Calculated properties

rev-vdW-DF2 run on surface reaction AlI2* → AlI* + I* over θ-CuAl2(101) (Al/Cu termination) finished: Al-I distance in the transition state (breaking bond) = 3.60 Å, magnitude of the transition state's imaginary frequency (rigid slab) = 19 cm-1, net Bader charge on the adsorbate in the transition state = -0.31 e, zero-point correction to the forward barrier = -0.01 eV
rev-vdW-DF2 run on the reaction Al(hfac)I2* → Al(hfac)I* + I* on Al/Cu-terminated η2-CuAl(001) (axes b < c < a), hfac: hexafluoroacetylacetonate finished: Al-I distance in the transition state (breaking bond) = 2.67 Å, magnitude of the transition state's imaginary frequency (rigid slab) = 20 cm-1, net Bader charge on the adsorbate in the transition state = -1.89 e, zero-point correction to the forward barrier = 0.00 eV
rev-vdW-DF2 run on the reaction AlI3* → AlI2* + I* on Al/Ir-terminated IrAl(110) precovered with 2.9 PF3 per nm², 1.02 nm² cell (remark: the saddle has no imaginary mode on a rigid slab; the layer rearranges into a higher form than its reference, and a lower one may exist) finished: Al-I distance in the transition state (breaking bond) = 3.24 Å, net Bader charge on the adsorbate in the transition state = 0.48 e, zero-point correction to the forward barrier = -0.01 eV